Sr3P2S8 [R-3c] by r²SCAN+SOC → valence-band spin splitting 0.00 meV, linear-in-k valence-band spin-splitting parameter 0.00 eV Å, spin splitting ΔCB 0.00 meV, spin-splitting parameter α of the conduction band 0.00 eV Å
Bi₂SrO₄ [#80] by r2SCAN meta-GGA → hydrostatic pressure coefficient of the energy gap -30.7 meV/GPa, theoretical V(dE_g/dV) 1.56 eV, theoretical direct-gap volume deformation potential aV 1.40 eV, bulk modulus (K) 50.7 GPa